Formula; System; Method; Shortest Mo-Ru distance [Å]; Shortest Mo-Al distance [Å]; Bader charge of the Mo solute [e]; Expansion normal to the boundary, relative to the clean one [Å]
CsCl-type RuAl Σ3 (111)[1-10] symmetric tilt boundary with Mo replacing Ru; 6.49 solutes per nm² of boundary; DFT (r2SCAN); 2.31; 2.64; -0.21; 0.17